Simulation summary

compound; case; method; remark; result
gaseous GeCl3(acac); name: (acetylacetonato)trichlorogermane; binary-encounter-Bethe (BEB) theory on G0W0 levels//ωB97X-D3(BJ); not checked against measurements; "k_ion (Maxwellian electrons, kBT = 2 eV) 5.5e-16 m³/s; k_ion (Maxwellian electrons, kBT = 3 eV) 5e-15 m³/s; k_ion (Maxwellian electrons, kBT = 5 eV) 3.5e-14 m³/s; k_ion (Maxwellian electrons, kBT = 10 eV) 1.9e-13 m³/s"
gaseous SiMe(OEt); name: ethoxo(methyl)silicon; binary-encounter-Bethe (BEB) theory on G0W0 levels//ωB97X-D3(BJ); not checked against measurements; "k_ion (Maxwellian electrons, kBT = 2 eV) 5.2e-16 m³/s; k_ion (Maxwellian electrons, kBT = 3 eV) 3.6e-15 m³/s; k_ion (Maxwellian electrons, kBT = 5 eV) 2.1e-14 m³/s; k_ion (Maxwellian electrons, kBT = 10 eV) 1e-13 m³/s"
gaseous AlH2F; name: fluorodihydridoaluminium; binary-encounter-Bethe (BEB) theory on G0W0 levels//ωB97X-D3(BJ); not checked against measurements; "k_ion (Maxwellian electrons, kBT = 2 eV) 5.8e-17 m³/s; k_ion (Maxwellian electrons, kBT = 3 eV) 6.4e-16 m³/s; k_ion (Maxwellian electrons, kBT = 5 eV) 5.1e-15 m³/s; k_ion (Maxwellian electrons, kBT = 10 eV) 3e-14 m³/s"
gaseous SnMeBr; name: bromo(methyl)tin; binary-encounter-Bethe (BEB) theory on G0W0 levels//ωB97X-D3(BJ); not checked against measurements; "k_ion (Maxwellian electrons, kBT = 2 eV) 6.7e-16 m³/s; k_ion (Maxwellian electrons, kBT = 3 eV) 4.6e-15 m³/s; k_ion (Maxwellian electrons, kBT = 5 eV) 2.5e-14 m³/s; k_ion (Maxwellian electrons, kBT = 10 eV) 1.1e-13 m³/s"
gaseous α-terpinene; name: 1-isopropyl-4-methyl-1,3-cyclohexadiene; binary-encounter-Bethe (BEB) theory on G0W0 levels//ωB97X-D3(BJ); not checked against measurements; "k_ion (Maxwellian electrons, kBT = 2 eV) 8.7e-16 m³/s; k_ion (Maxwellian electrons, kBT = 3 eV) 6.1e-15 m³/s; k_ion (Maxwellian electrons, kBT = 5 eV) 3.8e-14 m³/s; k_ion (Maxwellian electrons, kBT = 10 eV) 1.9e-13 m³/s"
gaseous SbO(OH)2; name: dihydroxooxoantimony; binary-encounter-Bethe (BEB) theory on G0W0 levels//ωB97X-D3(BJ); not checked against measurements; "k_ion (Maxwellian electrons, kBT = 2 eV) 1.4e-16 m³/s; k_ion (Maxwellian electrons, kBT = 3 eV) 1.4e-15 m³/s; k_ion (Maxwellian electrons, kBT = 5 eV) 1e-14 m³/s; k_ion (Maxwellian electrons, kBT = 10 eV) 5.8e-14 m³/s"
gaseous phenol; -; binary-encounter-Bethe (BEB) theory on G0W0 levels//ωB97X-D3(BJ); not checked against measurements; "k_ion (Maxwellian electrons, kBT = 2 eV) 5.3e-16 m³/s; k_ion (Maxwellian electrons, kBT = 3 eV) 3.7e-15 m³/s; k_ion (Maxwellian electrons, kBT = 5 eV) 2.2e-14 m³/s; k_ion (Maxwellian electrons, kBT = 10 eV) 1.1e-13 m³/s"
gaseous HfCp2(OH)2; name: bis(cyclopentadienyl)dihydroxohafnium; binary-encounter-Bethe (BEB) theory on G0W0 levels//ωB97X-D3(BJ); not checked against measurements; "k_ion (Maxwellian electrons, kBT = 2 eV) 1.2e-15 m³/s; k_ion (Maxwellian electrons, kBT = 3 eV) 8.4e-15 m³/s; k_ion (Maxwellian electrons, kBT = 5 eV) 4.9e-14 m³/s; k_ion (Maxwellian electrons, kBT = 10 eV) 2.4e-13 m³/s"
gaseous Ti(GeH3)Cl3; name: trichloro(germyl)titanium; binary-encounter-Bethe (BEB) theory on G0W0 levels//ωB97X-D3(BJ); not checked against measurements; "k_ion (Maxwellian electrons, kBT = 2 eV) 3.8e-16 m³/s; k_ion (Maxwellian electrons, kBT = 3 eV) 3.6e-15 m³/s; k_ion (Maxwellian electrons, kBT = 5 eV) 2.5e-14 m³/s; k_ion (Maxwellian electrons, kBT = 10 eV) 1.3e-13 m³/s"
gaseous IrCl3(NH2); name: amidotrichloroiridium; binary-encounter-Bethe (BEB) theory on G0W0 levels//ωB97X-D3(BJ); not checked against measurements; "k_ion (Maxwellian electrons, kBT = 2 eV) 4.9e-16 m³/s; k_ion (Maxwellian electrons, kBT = 3 eV) 4.2e-15 m³/s; k_ion (Maxwellian electrons, kBT = 5 eV) 2.8e-14 m³/s; k_ion (Maxwellian electrons, kBT = 10 eV) 1.4e-13 m³/s"
gaseous YCl2(NHMe); name: dichloro(methylamido)yttrium; binary-encounter-Bethe (BEB) theory on G0W0 levels//ωB97X-D3(BJ); not checked against measurements; "k_ion (Maxwellian electrons, kBT = 2 eV) 4.9e-16 m³/s; k_ion (Maxwellian electrons, kBT = 3 eV) 4.1e-15 m³/s; k_ion (Maxwellian electrons, kBT = 5 eV) 2.6e-14 m³/s; k_ion (Maxwellian electrons, kBT = 10 eV) 1.3e-13 m³/s"
gaseous TaCl4(NSi2H6); name: tetrachloro(disilylamido)tantalum; binary-encounter-Bethe (BEB) theory on Hartree-Fock orbitals with an ωB97M-V threshold; not checked against measurements; "k_ion (Maxwellian electrons, kBT = 2 eV) 3.3e-16 m³/s; k_ion (Maxwellian electrons, kBT = 3 eV) 3.5e-15 m³/s"